DFT results

Task: estimate the DFT (PBE) result for AlVHfC (P-6m2, No. 187) (P3m1-ordered, unlike-pair fraction 0%).
Answer: theoretical bandgap 0.00 eV

Task: estimate the r2SCAN meta-GGA result for hexagonal WC (P-6m2) (-1% biaxial strain in the (0001) plane).
Answer: mean density of states in a window of roughly ±0.2 eV centred on E_F 0.123 states/eV per atom, elastic strain energy 6.111 meV/atom and direction-averaged in-plane stress σ_ip (positive for tension) -9.546 GPa

Task: estimate the BLYP result for hcp Y (P63/mmc, No. 194).
Answer: lowest q = 0 optical phonon frequency ν_opt (minus sign if imaginary) 83.57 1/cm

Task: estimate the DFT (PBE) result for PdCoFeMn (Amm2, No. 38).
Answer: longest Mn bond length in the first coordination shell 3.146 Å

Task: estimate the DFT (PBE) result for Al4HfNa (Pm, No. 6).
Answer: mean density of states in a window of roughly ±0.2 eV centred on E_F 0.499 states/eV per atom

Task: estimate the DFT (PBEsol) result for BaSrHf2O6 (P4/mmm) (-1.2% uniaxial strain along [001]).
Answer: elastic strain energy 2.291 meV/atom and axial stress under uniaxial loading (tensile positive) -4.232 GPa

Q: What does PBE+rVV10L give for a sheet of TaHf3S6Se2 (biaxial strain ε_∥ = +1.5%)?
A: The work function φ is 5.17 eV.

Q: What does PET-OMAD-S (machine-learned potential) give for AlCdZr4C2 (P-6m2, No. 187)?
A: The C44 is 44.47 GPa.

Q: What does DFT (PBE) give for NiRhCo2P2 (P-62m, No. 189) (+1% [0001] uniaxial strain)?
A: The unit-cell parameter a is 6.003 Å, the lattice parameter c is 6.749 Å, the calculated density is 8.075 g/cm^3, the average nearest-neighbor distance is 2.270 Å, the shortest Rh–neighbor distance in the first coordination shell is 2.219 Å and the longest Rh bond length in the first coordination shell is 2.388 Å.

Task: estimate the DFT (PBEsol) result for YScTa2O8 (P2) (+2% uniaxial strain along [010]).
Answer: longest Ta bond length in the first coordination shell 2.180 Å and mean strain normal to the load axis -0.452 %

Task: estimate the r2SCAN meta-GGA result for GaAl2As3 (Cm) (Cm order with 44% unlike pairs).
Answer: total energy minus that of the Cm configuration in which 39% of pairs are unlike 0.243 meV/atom

Q: What does DFT-LDA give for a sheet of Ga2Se2Te?
A: The mean density of states in a window of roughly ±0.2 eV centred on E_F is 0.286 states/eV per atom.

Task: estimate the DFT (PBEsol) result for Al3Ni3Zr2Hf (Amm2, No. 38) ((001)-plane biaxial strain: +0.75%).
Answer: unit-cell parameter a 3.466 Å, length of lattice vector b 11.90 Å, lattice parameter c 6.804 Å, calculated density 7.315 g/cm^3, average nearest-neighbor distance 2.553 Å and shortest Al–neighbor distance in the first coordination shell 2.429 Å

Task: estimate the MACE-MPA-0 (machine-learned potential) result for CrMoW2N4 (P-3m1, No. 164).
Answer: bulk modulus B_0 409 GPa

Task: estimate the r2SCAN meta-GGA result for a sheet of PtHfSSe3.
Answer: theoretical bandgap 0.77 eV

Q: What does PBE+D3(BJ) give for Br2Cl3F3 (Cm, No. 8) ((001)-plane biaxial strain: +0.75%)?
A: The theoretical bandgap is 1.69 eV.